Calculated properties

HSE03 gives the point defect Cd_Mn in MnNi3 (P63/mmc) (substitution level 1/6) (remark: doubtful: the cells may be in different spin or electronic states, so their differences needn't come from the stated change) an electronic density of states near the Fermi level (within about 0.4 eV) of 0.349 states/eV per atom, an electron spin polarization in an energy window around EF of -39.76 %, a total spin moment per cell of 34.1 Bohr magnetons and a maximum local spin moment of 4.035 Bohr magnetons.

PBEsol+SOC gives the point defect Cd_Tl in TlSn2Br5 (Fmmm) (substitution level 1/4) a total spin moment per cell of 1 Bohr magnetons, a maximum local spin moment of 0.311 Bohr magnetons and a maximum on-site orbital magnetic moment (absolute value) of 0.001 Bohr magnetons.